| Crystal | Symmetry | Theory | Colour CIELAB (L*) | Colour CIELAB (a*) | Colour CIELAB (b*) | Colour CIELAB (C*) |
|---|---|---|---|---|---|---|
| hexagonal Zr<sub>3</sub>Pd<sub>2</sub>PtZn<sub>3</sub> intermetallic | P-62m | DFT-r2SCAN | 80 | -3 | 6 | 6 |